First-principles data

hexagonal La2O3 (space group P-3m1), C on O's site, charge 0, spin 1, on the O site with 6 La at a mean 2.73 Å, about C2h symmetry, nucleus: La with 6 O at 2.34 to 2.76 Å and 1 C at 2.79 Å, 2.79 Å from the atom with the most spin, mean of 4 alike
functional: HSE06
remark: the isotropic part lacks core polarization
principal ¹³⁹La hyperfine coupling of smallest magnitude: 32.3 MHz
middle eigenvalue of the ¹³⁹La hyperfine interaction tensor (ordered by absolute value): 35.1 MHz
principal ¹³⁹La hyperfine coupling of largest magnitude: 74.4 MHz

monoclinic zirconia, La-Al pair (LaZr–AlZr), charge -1, spin 1/2, about C1 symmetry, nucleus: La with 7 O at 2.24 to 2.52 Å, part of the defect, 2.5 Å from the atom with the most spin
functional: HSE06
remark: this charge is never the stable one; the isotropic part lacks core polarization
principal ¹³⁹La hyperfine coupling of smallest magnitude: 58.6 MHz
middle eigenvalue of the ¹³⁹La hyperfine interaction tensor (ordered by absolute value): 59.1 MHz
principal ¹³⁹La hyperfine coupling of largest magnitude: 117 MHz